SiFCH<sub>3</sub>(ads) → CH<sub>3</sub>(ads) + SiF(ads) on NiSi(010) (Ni–Si termination, axis order b < a < c) / RPBE//rev-vdW-DF2 (remark: not checked against measurements) / reaction energy (each species adsorbed separately): -0.30 eV
AlH(a) → Al(a) + H(a) dissociation step on the Pt(111) facet / RPBE//rev-vdW-DF2 (remark: this method puts whole depositions too far uphill) / reaction energy (each species adsorbed separately): 0.16 eV